Simulation summary

harmonic transition-state theory on rev-vdW-DF2 run on surface reaction Si₂H₆_ads → SiH₃SiH₂_ads + H_ads on Mo(110) with 6.2 × 10¹⁴ cm⁻² of preadsorbed I, 1.12 nm² of surface per periodic cell (remark: this method missed its lab check on clean surfaces' barriers; any barrier to entering the layer is left out; the saddle is mainly another motion than the bond's breaking; may be too fast, as any rise to the separated fragments isn't counted; a reactant or product has no intact minimum) finished: base-10 logarithm of the reaction probability per incident gas molecule at 300 °C, if not blocked by the layer = -2.2
harmonic transition-state theory on RPBE//rev-vdW-DF2 run on the reaction Ir(CH2CHCH2)3* → Ir(CH2CHCH2)2* + CH2CHCH2* on Ir(111) precovered with 5.0 O per nm², 1.61 nm² cell (remark: any barrier to entering the layer is left out; DFT didn't follow the whole path; may be too fast, as any rise to the separated fragments isn't counted) finished: base-10 logarithm of the reaction probability per incident gas molecule at 300 °C, if not blocked by the layer = -11.4
harmonic transition-state theory on optB88-vdW//rev-vdW-DF2 run on reaction (CH3)2NNH2* → N(CH3)2* + NH2* on Rh(111) precovered with 2.5 Me-amd per nm², 1.57 nm² cell, Me-amd: N,N'-dimethylacetamidinate (remark: the same calculation in rev-vdW-DF2 missed its lab check on clean surfaces' barriers; any barrier to entering the layer is left out; may be too fast, as any rise to the separated fragments isn't counted) finished: base-10 logarithm of the reaction probability per incident gas molecule at 300 °C, if not blocked by the layer = 0.0
harmonic transition-state theory on rev-vdW-DF2 run on the reaction HCOOH* → HCOO* + H* on Ru(0001) precovered with 1.9 (MeCp) per nm², 1.59 nm² cell (remark: this method missed its lab check on clean surfaces' barriers; any barrier to entering the layer is left out) finished: base-10 logarithm of the reaction probability per incident gas molecule at 300 °C, if not blocked by the layer = 0.0